Computed values

optB88-vdW on rev-vdW-DF2 geometries predicts that an ordered monolayer of the alcohol C18H38O (R-OH → RO* + ½ H2, R = octadecyl) on bare TiN(100) (3.2 molecules per nm², 2 per cell) (remark: not checked against measurements; noisy by about 0.05 eV) has a Φ_bare of 3.20 eV.